{"compound": "zinc-blende AlP", "method": "PBE", "electron effective mass [m₀]": 0.33}
{"compound": "orthorhombic Li₂BiNbO₆", "space_group": "No. 38", "system": "+1.5% uniaxial strain along [010]", "method": "PBE", "remark": "doubtful", "electron effective mass [m₀]": 0.65}
{"compound": "cubic Li₄Br₃Cl", "space_group": "No. 221", "method": "r2SCAN", "electron effective mass [m₀]": 0.40}
{"compound": "cubic Li₃Bi", "system": "-2.25% uniaxial strain along [111]", "method": "r2SCAN", "electron effective mass [m₀]": 0.33}